Computed values

At the r²SCAN with spin-orbit coupling, by independent particles and with the shift to HSE06's gap level, SrBi2O6 in P-31m (gap: HSE06, wavelength: 589, thickness: 500) shows a polarization-dependent absorption edge shift including spin-orbit effects of 0.01 eV, an absorption coefficient at 589 nm with SOC of 0 per μm, an upper limit of solar power conversion efficiency (PCE) for a 500 nm film with SOC included of 3.7 %, an ion-clamped dielectric constant (independent-particle approximation, SOC included) of 4.07 and an Abbe number νd with spin-orbit interaction included of 14.9.